crystal; system; functional; remark; infrared band strength per cell, summed over the two in-plane axes [km/mol]
α-cristobalite SiO₂(101) with a single-silanol density of 4.9 nm⁻²; "band of the rock of CH3 bonded to Si (the highest in wavenumber of 3 such; 3 modes per cell) at the reacting site after the step Hf-O-H* + SiMe3(NMe2) → Hf-O-SiMe3* + HNMe2 (earlier: HfCl4 binds at O-H and loses Cl as HCl, then H2O replaces the grafted group's Cl with OH, releasing HCl (three times)), 1.6 nm² surface cell"; PBEsol; "not checked against measurements; another conformer than in r2SCAN+rVV10; a dipole slope is far from the other methods'; the product may have lower forms; rough, from few k-points"; 360